DFT results

Crystal  Symmetry  System  Method  Result
TiCoBe$_{2}$  I4/mmm, no. 139  -  DFT (r2SCAN)  compression modulus 105 GPa
Mg2Ta2V2O9  P-3c1  temperature: 300  DFT (r2SCAN)  four-phonon contribution to the total scattering rate of heat-carrying phonons at room temperature (BTE, r2SCAN) 4.9 %; Λ$_{50}$ at room temperature (phonon BTE, r2SCAN) 92.1 nm
ordered Ga$_{0.5}$Al$_{0.5}$As  P3m1, no. 156  (10$\bar{1}$0) surface plane  r2SCAN+rVV10  surface energy per unit area 0.8 J m-2
Rb$_{9}$In$_{4}$As$_{7}$  P$\bar{1}$, no. 2  -  r2SCAN+rVV10  ρ$_{calc}$ 4.23 g/cc; energy above the convex hull of competing phases 23 meV atom⁻¹; cohesive energy per atom 2.54 eV/atom
BeB2CN4  P1  -  rev-vdW-DF2  mean atomic volume 9 A^3/atom
In6MoO12  R3  -  DFT (r2SCAN)  ΔH$_{f}$ -1.8 eV/atom
LiScAu  Cmcm, no. 63  -  BEEF-vdW  ΔH$_{f}$ -0.5 eV/atom
KYTe$_{2}$  R$\bar{3}$m, no. 166  -  hybrid DFT (HSE06)  minimum vertical separation between the two lowest conduction bands near the CBM (HSE06, up to 5 eV) 1.88 eV